{"formula": "clean β-Ga2O3(010) surface", "case": "band of the antisymmetric Si-C stretch of CH3 bonded to Si (mixed with the rock of CH3 bonded to Si; one mode per cell) at the reacting site after the step SiMe3(NMe2) → SiMe3* + NMe2*, 1.4 nm² surface cell", "xc": "PBEsol", "remark": "not checked against measurements; the product may have lower forms", "infrared intensity (per cell, field normal to the surface) [km/mol]": 0.0}
{"formula": "reaction 2 Ni(acac)2(g) + 14 Al(CH3)2Cl(g) + 13/2 H2(g) → Ni2Al3(s) + 4 Al(acac)(CH3)2(g) + 7 Al(CH3)Cl2(g) + 13 CH4(g)", "case": "acac: acetylacetonate", "xc": "optB88-vdW//rev-vdW-DF2", "remark": "this method missed its lab check, putting depositions too far uphill", "electronic reaction energy [eV]": -19.02, "reaction free energy with each gas at 1 bar (200 °C) [eV]": -17.03, "reaction free energy with each gas at 1 bar (300 °C) [eV]": -16.84, "reaction free energy with each gas at 1 bar (400 °C) [eV]": -16.62}
{"formula": "rutile (titanium(IV) oxide)", "case": "Tc incorporated on the Ti sublattice (Tc_Ti), charge 0, spin 3/2, about D2h symmetry, nucleus: O with 2 Ti at 1.94 to 1.96 Å and 1 Tc at 1.99 Å, 1.99 Å from the atom with the most spin, mean of 4 alike", "xc": "r²SCAN on HSE06 geometries", "remark": "in a test radical the isotropic part was over 25% off the all-electron value", "isotropic ¹⁷O hyperfine coupling a [MHz]": -2.86, "axial ¹⁷O hyperfine coupling b (A∥ = a + 2b) [MHz]": 2.28}
{"formula": "monoclinic ZrO2", "sg": "P21/c", "case": "vanadium (V, which isn't a vacancy) on Zr's site, net spin 2 μB at charge -1 and 3 μB at charge -2", "xc": "HISS", "mass-weighted displacement ΔQ between the charge states (-1/-2) [amu^½ Å]": 1.99, "largest displacement of an atom between the charge states (-1/-2) [Å]": 0.21}